Calculated properties

an N dangling bond (backed by three Ga) with Se in place of the N near the interface of Al2O3 on Al0.25Ga0.75N(0001) (1.2 Å into the Al0.25Ga0.75N from interface 2, the N face, (000-1), of Al0.25Ga0.75N against Al2O3) was studied in HSE (remark: one site in one model; not checked against measurements), where its passivation reaction energy (negative if exothermic) exchanging atoms with trigonal Se and N2 molecules (Fermi level at mid-gap of Al0.25Ga0.75N) equals -1.36 eV.